Simulation summary

Calculations on pseudomorphic Re on Ag(100) with RPBE (remark: the same calculation in r2SCAN+rVV10 missed its lab check on wetting) yield a formation energy per atom of monolayer 1 relative to the unstrained bulk metal (negative = wetting) of 3.20 eV, a film growth energy per atom for monolayer 2, referenced to the relaxed bulk metal of -1.23 eV, a film growth energy per atom for monolayer 3, referenced to the relaxed bulk metal of 1.06 eV, an energy per unit area to cover the bare substrate with one monolayer taken from the bulk metal of 5.79 J/m2, a cohesive energy per atom of the first monolayer on the substrate, including film–substrate bonding, vs. free atoms (positive = bound) of 3.84 eV and an energy per atom to bury the first monolayer beneath the top substrate layer of -0.95 eV.
With r²SCAN, we obtain for a Zn atom (bonded to 4 O; 2.31 Å from the defect) at an O vacancy (charge +2; the missing O was bonded to 1 In and 3 Zn; nearest metals Zn at 2.0 Å, Zn at 2.3 Å, In at 2.6 Å, Zn at 2.7 Å and Zn at 3.3 Å) in amorphous In-Zn oxide (In:Zn = 1:3) (remark: not checked against measurements; a learned potential made the glass; without the cell's charged background, about 0.2 eV higher per unit of positive charge; with the core hole its sign may differ) an initial-state Zn 1s core-level binding energy shift relative to the Zn average in the defect-free film of 0.53 eV and a change in the atom's initial-state Zn 1s binding energy on introducing the defect of 0.40 eV.
With RPBE//rev-vdW-DF2, we obtain for Ta5P3 (Pnma) (remark: not checked against measurements) a free energy of formation from the elements (solid Ta + black phosphorus) at 200 °C, harmonic approximation of -0.729 eV/atom, a free energy of formation from the elements (solid Ta + black phosphorus) at 300 °C, harmonic approximation of -0.724 eV/atom and a free energy of formation from the elements (solid Ta + black phosphorus) at 400 °C, harmonic approximation of -0.719 eV/atom.
Calculations on an In atom (bonded to 5 O at 2.00 to 2.33 Å) in a-InGaZnO4 (low density, 5.24 g/cc) (defect-free quenched configuration #5) with r²SCAN (remark: such values missed their lab check, which had only other elements; a learned potential made the glass) yield a ¹¹⁵In NQCC (C_Q) of -325 MHz and an EFG asymmetry parameter η of 0.33.
With PBEsol (partly with r²SCAN force constants), we obtain for monoclinic gallia (remark: the longest shear waves are probably too slow) a direction-averaged vST of 3.08 km s⁻¹ and a speed of sound of the fast TA branch averaged over all directions of 3.97 km s⁻¹.
Calculations on the model's 3 Si atoms bonded to three Si and one H in the Si in a stack of SiO2 layer on the (110) surface of silicon with PBEsol on HSE06 geometries (remark: atoms' shifts narrowly missed their lab check; one small model of the interface; the frozen core made Si's shifts 12% too large in test molecules) yield an avg. initial-state Si 2p CLS vs. mean BE of interior Si of -0.46 eV, a minimum initial-state ΔBE(Si 2p) vs. mean line in the Si interior of -0.58 eV and a highest Si 2p binding energy shift in the initial-state approximation, referenced to the average inside the silicon of -0.31 eV.
Calculations on a surface Ir atom (bonded to 9 Ir, and to Cl of the adsorbate; 1.2 Å below the adsorbate-free surface's top heavy atom) beside intact adsorbed SiCl4 on (2×2)-O_fcc/Ir(111) at θ_O = 0.25 (surface coverage 0.98 nm⁻²) with RPBE ΔSCF on r²SCAN+rVV10 geometries (remark: its lab check passed, but had no case like this; at best metastable, as a reacted form is lower) yield an Ir 4f7/2 binding energy (referenced to the Fermi level, calibrated to one measured line) of 60.22 eV and a binding energy offset of the iridium 4f7/2 photoemission peak from the substrate's own peak of -0.59 eV.
Calculations on one HF molecule in a-Si:H with 10 at.% H (H12Si108 model) (at one cell's bottleneck, in a ring of 10 Si atoms, centred 2.08 Å from the nearest atom of the undisturbed glass, closest contact H to Si 2.29 Å, at the transition state) with r²SCAN+rVV10 (remark: a learned potential made the glass; for the intact gas, which may also react with the glass) yield a guest harm. vib. freq. (highest, glass fixed) of 3090 1/cm, an ω_harm of the guest (2nd highest mode, fixed host) of 580 1/cm, a 3rd highest guest harmonic frequency in the frozen-host approximation of 570 1/cm, a guest harm. vib. freq. (4th highest, glass fixed) of 320 1/cm and a guest harm. vib. freq. (5th highest, glass fixed) of 300 1/cm.
Calculations on Li at an interstitial site (Li_i) in InP (indium(III) phosphide) (charge state +1, free-carrier scattering neglected, defect concentration 1 × 10²⁰ cm⁻³, T = 300 K, RTA) with HSE06 (partly with r²SCAN force constants) + T-matrix and Boltzmann transport (remark: the same calculation in r2SCAN missed its lab check on dopants that give free carriers; the defect's scattering is probably a little low) yield a cut-off frequency below which phonon modes account for 50% of the lattice heat conduction of 1.4 THz and a phonon mean free path Λ corresponding to a normalized cumulative thermal conductivity of 50% of 740 nm.
With DD-RSH-CAM, we obtain for a Zr dopant on a Mo site (ZrMo) in 2H-molybdenum ditelluride (remark: less sure for a partly filled d or f shell) an E(−1/0) - E_VBM of 0.30 eV, an E_CBM - E(−1/0) of 0.84 eV, an E(−2/−1) - E_VBM of 0.62 eV and an E_CBM - E(−2/−1) of 0.52 eV.
With HSE06 on r²SCAN geometries, we obtain for an H atom (neighbours Zn at 1.78 Å (which has 4 O), In at 1.79 Å (4 O); nearest O at 2.44 and 2.59 Å) at an O vacancy holding two H (charge 0; as two H on metals; the missing O was bonded to 2 In and 2 Zn; nearest metals Zn at 1.9 Å, In at 2.2 Å, Zn at 2.5 Å, In at 2.5 Å and Zn at 3.0 Å) in amorphous 3:1:1 indium-gallium-zinc oxide (remark: such values missed their lab check, which had only other elements; a learned potential made the glass) a nuclear quadrupole coupling constant C_Q of ²H of 0.060 MHz and an EFG asymmetry parameter η of 0.45.
With CCSD(T)//ωB97X-D3(BJ), we obtain for gaseous c-C6H12 (name: cyclohexane) a first vertical ionization energy of 10.70 eV and an adiabatic ionization energy of 9.86 eV.
Calculations on SH occupying one Se site in an unsupported 1T-phase PtSe2 monolayer with HSE06 yield a most positive thermodynamically stable charge of 1 e and a most negative stable charge state of -1 e.
With scalar-relativistic PBE0, we obtain for a neutral Kr atom interacting with a neutral Mo atom in vacuum (pair energy minus the sum of the isolated-atom energies, lowest state found) (remark: not checked against measurements) an interatomic potential at 0.7 Å of 737.1 eV, an interatomic potential at 0.8 Å of 464.4 eV, an interatomic potential at 0.9 Å of 300.0 eV, an interatomic potential at 1 Å of 195.6 eV, an interatomic potential at 1.1 Å of 129.0 eV and an interatomic potential at 1.2 Å of 85.80 eV.
Calculations on a Zn atom (bonded to 5 O at 2.00 to 2.31 Å) in amorphous 1:3:2 indium-gallium-zinc oxide (defect-free quenched configuration #1) with r²SCAN (remark: such values missed their lab check; a learned potential made the glass; the sign means little, as η is near 1) yield a QCC C_Q for Zn-67 of -19.2 MHz and an EFG asymmetry parameter η of 0.91.
Calculations on gaseous SiMe3(SMe) (name: (methanethiolato)trimethylsilane) with ωB97M-V without VV10//ωB97X-D3(BJ) (remark: not checked against measurements) yield an isotropic static electronic polarizability of 14.7 Å3.